{"formula": "KInS2", "sg": "C2/c, monoclinic", "xc": "B3LYP", "ΔHf [eV per atom]": -1.14}